Calculated properties

formula & case & method & remark & bond length from Fe to the ligand's phenolic O [Å] & shortest bond length from Fe to water [Å] & longest bond length from Fe to water [Å] \\
\hline
monocation [Fe(C6H4O2)(H2O)4]⁺ in water solution & octahedral, sextet, ligand bound by 2 phenolic O; ligand, in any protonation state: catecholate & B3LYP-D4/C-PCM with no outer waters & a ligand is largely a radical, so the oxidation state is only formal & 2.037 & 2.131 & 2.177 \\